Simulation summary

Al1 Os1 (Pm-3m, #221), Ar bound to the Os vacancy by r2SCAN+rVV10 on rescaled r2SCAN geometries (remark: not checked against measurements; the small cell strains the interstitial, raising its energy) → log₁₀ cv for 50% Ar trapping at 100 °C (cv in vacancies per host atom) -89.9, log₁₀ cv for 50% Ar trapping at 400 °C (cv in vacancies per host atom) -49.8, log₁₀ cv for 50% Ar trapping at 800 °C (cv in vacancies per host atom) -31.2